* HgCu2SiS4 (space group Pmn21, No. 31): HSE06 + spin-orbit coupling carrier concentration n = p in the undoped material at 900 K 2.1e+15 cm⁻³
* hexagonal Na3P (space group P63/mmc, No. 194): HSE06 + spin-orbit coupling carrier concentration n = p in the undoped material at 600 K 1.1e+15 cm⁻³, carrier concentration n = p in the undoped material at 900 K 7.7e+16 cm⁻³
* CoGeS (space group P21/c, No. 14): r2SCAN + spin-orbit coupling (remark: The undoped crystal's own electrons and holes change the coefficient by 10 μV/K or more up to 10¹⁸ per cm³ at 300 K, up to 10²⁰ at 600 K and up to 10²⁰ at 900 K, and the second set's often at heavier doping and lower temperature too. Those values hang on the gap, and on giving electrons and holes the same relaxation time. r2SCAN usually makes a gap too narrow. HSE06 gives these bands a gap of 0.39 eV) carrier concentration n = p in the undoped material at 300 K 1.5e+18 cm⁻³, carrier concentration n = p in the undoped material at 600 K 3.5e+19 cm⁻³, carrier concentration n = p in the undoped material at 900 K 1.4e+20 cm⁻³
* chalcopyrite ZnGeAs2 (space group I-42d, No. 122): r2SCAN + spin-orbit coupling (remark: The undoped crystal's own electrons and holes change the coefficient by 10 μV/K or more up to 10¹⁹ per cm³ at 900 K, and the second set's often at heavier doping and lower temperature too. Those values hang on the gap, and on giving electrons and holes the same relaxation time. r2SCAN usually makes a gap too narrow. HSE06 gives these bands a gap of 0.96 eV) carrier concentration n = p in the undoped material at 300 K 3.6e+13 cm⁻³, carrier concentration n = p in the undoped material at 600 K 2.8e+16 cm⁻³, carrier concentration n = p in the undoped material at 900 K 4.9e+17 cm⁻³